Simulation summary

[MEAM (force field)] PtCu (R-3m), (10-11) surface, 6.9 Å film: γ_surf = 1.69 J m⁻²
[PET-OMAD-S (machine-learned potential)] HfZrN2 (P-6m2), (11-20) surface, 4.7 Å film: γ_surf = 2.55 J m⁻²
[PET-OMat-S+D3(BJ) (machine-learned potential)] MgCdTe2 (P3m1), (11-20) surface, 9.1 Å film: γ_surf = 0.38 J m⁻²
[DFT-PBEsol] thallium lead triiodide (TlPbI3) (Cmcm, orthorhombic), (110) slab, slab thickness = 4.4 Å: γ_surf = 0.24 J m⁻²
[DFT-PBEsol] η-Ni3Ti(0001), slab thickness = 18.5 Å: γ_surf = 2.39 J m⁻²
[DFT-PBE] AlCuCo(100) (I4mm, tetragonal), slab thickness = 5.7 Å: γ_surf = 2.03 J m⁻²
[DFT-PBE] delta-hafnium(III) nitride(001), slab thickness = 13.6 Å: γ_surf = 1.43 J m⁻²
[DFT-PBEsol] SnGeSb2Te5(010) (Cm, monoclinic), slab thickness = 6.1 Å: γ_surf = 0.17 J m⁻²